Zr2PtGa3 in P63/mmc, neutral B interstitial, 36-atom cell by r²SCAN+SOC → density of states within about 0.4 eV of the Fermi energy 0.589 states/eV per atom
Y2TiIrSi2 in P-4m2 by SOGGA → density of states within about 0.4 eV of the Fermi energy 0.801 states/eV per atom, spin polarization ratio near the Fermi energy 0.03 %, largest local magnetic moment (spin contribution) 0.179 μB
Ca2IrPdZn in Imm2 by PET-MAD-S 1.6 (machine-learned potential) → Voigt–Reuss–Hill shear modulus 36.88 GPa, isotropic Young's modulus in the Voigt–Reuss–Hill (VRH) scheme 95.47 GPa, ν$_{VRH}$ 0.294, longitudinal acoustic velocity (polycrystalline average) 4.199 km/s, S-wave velocity of the polycrystalline material 2.267 km/s, Θ$_D$ (elastic) 275.0 K
CaW2B6 in Immm, neutral Ca-on-W antisite, 27-atom cell by DFT-r2SCAN → density of states within about 0.4 eV of the Fermi energy 0.218 states/eV per atom
In4GaAs4Sb in I-4m2 by MACE-MPA-0 (machine-learned potential) → incompressibility 50 GPa
tetragonal HfZrNb$_2$Si$_2$ in I4mm, no. 107, (100)-oriented surface, slab thickness = 7.6 Å by DFT-PBEsol → work function Φ 4.04 eV
orthorhombic CaYZn$_4$ in Immm, no. 71, (100)-oriented surface, slab thickness = 4.4 Å by DFT-HSE06 → density of states within about 0.2 eV of the Fermi energy 0.787 states/eV per atom
tetragonal TiTaCu in P4/nmm, no. 129 by HSEsol → calculated electronic band gap 0.00 eV
monoclinic Au$_5$Ag$_2$ in C2/c, no. 15, (001)-oriented surface, slab thickness = 3.7 Å by DFT-HSE06 (remark: doubtful) → work function Φ 4.55 eV
V8Mo in I4/mmm, (101) surface, 5.6 Å film by DFT-r2SCAN → mean NN distance 2.442 Å, geometric slab thickness excluding atomic radii 4.386 Å, shortest interatomic distance 2.420 Å
monoclinic Pd$_4$CuIn in C2/m, no. 12 by r²SCAN+rVV10 → density of states within about 0.2 eV of the Fermi energy 0.381 states/eV per atom
tetragonal GdPt$_2$Ge$_2$ in P4/nmm, no. 129, neutral Pt on the Ge site (5-fold site), supercell of 30 atoms by DFT-PBEsol → mean outward displacement of first-shell atoms from the defect site 0.148 Å, largest host-atom relaxation distance 0.187 Å